First-principles data

RPBE//r2SCAN+rVV10 run on Rh(100) + 13.9 F/nm² (adsorbed on the bare surface), reaction 1/2 F2(g) → F(surface), 1.15 nm² supercell (remark: r2SCAN+rVV10 missed its lab check) finished: mean reaction energy (from zero up to this coverage) = -2.08 eV, mean reaction energy (from 10.5 per nm² up to this coverage) = -1.52 eV
HSE06//r2SCAN+rVV10 run on H-passivated Ge(100)-(2×1), one H per dimer atom, with 1.6 O per nm² adsorbed, reaction H2O(g) → O(surface) + H2(g), 1.28 nm² supercell (remark: r2SCAN+rVV10 missed its lab check on metals; a rebuilt layer, which a real surface needn't reach) finished: mean reaction energy (from zero up to this coverage) = 0.13 eV